Pt3MnCa2 (R-3m, #166); r2SCAN; ħω_p: 3.31 eV; v_F,rms: 4.33 ×10⁵ m/s; ρ_0 × λ: 21.2 ×10⁻¹⁶ Ω m²; minimum unscreened plasma frequency: 2.49 eV; maximum plasma frequency: 3.65 eV; resistivity × MFP along the best axis: 17.8 ×10⁻¹⁶ Ω m²